Calculated properties

ZrSi/O-terminated diamond(111) by r2SCAN => interfacial energy per unit area (γ_int) -4.51 J m-2
ScAg4 on InAlAs2(110) by r2SCAN => interfacial energy per unit area (γ_int) 0.25 J m-2
Zn0.6875Mg0.3125Se/AlAs, pseudomorphic on GaAs(110) by HSE06+SOC (remark: this method failed a lab check: barrier for electrons) => conduction-band edge of AlAs above that of Zn0.6875Mg0.3125Se 0.127 eV
KAlF4(001) on a Sb2Te2Se(0001) substrate by r2SCAN+rVV10 => ideal work of separation 0.15 J m-2, shortest interatomic distance across the interface 3.64 angstrom, interfacial dipole shift -0.27 eV